Computed values

compound  symmetry  method  result
CuPdMg4La2  Amm2, #38  r²SCAN  Bader volume averaged over La sites 27.5 Å³; Bader volume averaged over Mg sites 13.4 Å³; Bader volume averaged over Pd sites 42.4 Å³; Bader volume averaged over Cu sites 38.0 Å³
ZrAt2Br  Cmcm, #63  r²SCAN+rVV10  Bader volume averaged over Zr sites 15.5 Å³; Bader volume averaged over At sites 49.2 Å³; Bader volume averaged over Br sites 36.8 Å³
MoYRa2O6  Immm, #71  r²SCAN+U  Bader volume averaged over Ra sites 25.2 Å³; Bader volume averaged over Y sites 12.0 Å³; Bader volume averaged over Mo sites 9.2 Å³; Bader volume averaged over O sites 13.6 Å³
C13H8BrI2NO  P-1, #2  r²SCAN+rVV10  Bader volume averaged over C sites 10.0 Å³; Bader volume averaged over H sites 6.1 Å³; Bader volume averaged over O sites 17.3 Å³; Bader volume averaged over N sites 14.2 Å³; Bader volume averaged over I sites 46.1 Å³; Bader volume averaged over Br sites 37.4 Å³
NiZrSb  P-6m2, #187  r²SCAN  Bader volume averaged over Zr sites 15.4 Å³; Bader volume averaged over Ni sites 16.2 Å³; Bader volume averaged over Sb sites 24.2 Å³
LaBa2AsO6  Fm-3m, #225  r²SCAN  Bader volume averaged over Ba sites 22.9 Å³; Bader volume averaged over La sites 17.0 Å³; Bader volume averaged over As sites 6.0 Å³; Bader volume averaged over O sites 13.3 Å³
Sc2ON  C2/c, #15  r²SCAN  Bader volume averaged over Sc sites 9.1 Å³; Bader volume averaged over O sites 12.6 Å³; Bader volume averaged over N sites 13.9 Å³
TaBr4F6  P2_1/c, #14  r²SCAN+rVV10  Bader volume averaged over Ta sites 8.6 Å³; Bader volume averaged over Br sites 29.1 Å³; Bader volume averaged over F sites 15.5 Å³
Sn2TeAt2  R-3m, #166  r²SCAN+rVV10  Bader volume averaged over Sn sites 26.2 Å³; Bader volume averaged over Te sites 38.7 Å³; Bader volume averaged over At sites 50.0 Å³
Al8Ir2Cr  Immm, #71  r²SCAN  Bader volume averaged over Cr sites 17.9 Å³; Bader volume averaged over Ir sites 37.5 Å³; Bader volume averaged over Al sites 8.7 Å³
OsHoB4  Pbam, #55  r²SCAN  Bader volume averaged over Ho sites 12.9 Å³; Bader volume averaged over Os sites 15.2 Å³; Bader volume averaged over B sites 8.1 Å³
ZrAgTeO6  C2/c, #15  r²SCAN  Bader volume averaged over Ag sites 17.0 Å³; Bader volume averaged over Zr sites 10.6 Å³; Bader volume averaged over Te sites 8.5 Å³; Bader volume averaged over O sites 14.1 Å³
SnAgLu  P-62m, #189  r²SCAN  Bader volume averaged over Lu sites 16.7 Å³; Bader volume averaged over Ag sites 22.1 Å³; Bader volume averaged over Sn sites 28.7 Å³
AlZn6Ag5  C2/m, #12  r²SCAN  Bader volume averaged over Ag sites 17.6 Å³; Bader volume averaged over Zn sites 14.5 Å³; Bader volume averaged over Al sites 11.6 Å³
Sn9La2Ca  P4/mmm, #123  r²SCAN  Bader volume averaged over Ca sites 14.4 Å³; Bader volume averaged over La sites 23.0 Å³; Bader volume averaged over Sn sites 29.7 Å³
Ru2TaSc  Fm-3m, #225  r²SCAN  Bader volume averaged over Sc sites 9.3 Å³; Bader volume averaged over Ta sites 14.4 Å³; Bader volume averaged over Ru sites 19.9 Å³